| formula | space group | case | theory | remark | formation energy [eV] |
|---|---|---|---|---|---|
| NaLi3S2 | Fd-3m | neutral O interstitial, 24-atom cell, from the pure elements | optB88-vdW | doubtful: it includes the strain energy of another functional's geometry | -0.21 |
| Ga3AlN4 | No. 35 | point defect V(Al)×, biaxially strained by +1% in the (110) plane, supercell of 32 atoms, pure-element chemical potentials | LDA | - | 9.81 |